ZnSe (F-43m) with N on 3.12% of the Se sites (6.9×10²⁰ cm⁻³) (periodic array of neutral dopants, at the undoped r2SCAN lattice, no spin-orbit coupling) was studied in r2SCAN (remark: not checked against measurements), where its energy of the VBM above the Fermi level for the undoped host at the same hole concentration, assuming rigid bands equals 0.143 eV and its DOS at the Fermi level in the rigid-band approximation (undoped host, same hole density) equals 7.3e+21 per eV per cm³.

Within r2SCAN, F-43m AlP containing 7.6×10²⁰ cm⁻³ of Be_Al defects (3.12% of Al sites) (periodically repeated neutral dopants, lattice constants fixed at the undoped r2SCAN values, no SOC) (remark: not checked against measurements) is found to have an energy of the VBM above the Fermi level for the undoped host at the same hole concentration, assuming rigid bands of 0.129 eV and a DOS at the Fermi level in the rigid-band approximation (undoped host, same hole density) of 8.5e+21 per eV per cm³.

Ge-doped AlSb (F-43m, 6.25% of Sb sites substituted, 1.1×10²¹ cm⁻³) (periodic dopant array, charge state q = 0, cell fixed to the undoped r2SCAN+rVV10 lattice, no SOC) was studied in r2SCAN (remark: not checked against measurements), where its E$_V$ − E$_F$ equals 0.263 eV and its energy difference between the conduction band edge and the Fermi level (E$_c$ − E$_F$) equals 1.687 eV.

magnesium-doped germanium (Fd-3m) with a substitutional dopant concentration of 3.4×10²⁰ cm⁻³ (0.781 at.%) (neutral dopants on a regular lattice, r2SCAN cell of the dopant-free crystal, SOC off, L valley used for the CBM) was studied in r2SCAN (remark: not checked against measurements; the band is ill-defined at some k-points), where its E$_V$ − E$_F$ equals 0.254 eV and its energy difference between the conduction band edge and the Fermi level (E$_c$ − E$_F$) equals 0.602 eV.